{"compound": "(OH + H)/Si(100)-(2×1) (one pair per dimer, all OH on one side of the row)", "system": "S atom (in COS; bonded to C) of reacted COS (inserted into a surface Si-Si bond), adsorption density 0.85 nm⁻²", "method": "r²SCAN ΔSCF on r²SCAN+rVV10 geometries", "remark": "not checked against measurements; the surface is metastable, as it has a lower form; other products may be lower", "initial-state part of the S 2p3/2 shift (relative to S bonded to C in gaseous COS) [eV]": -1.46}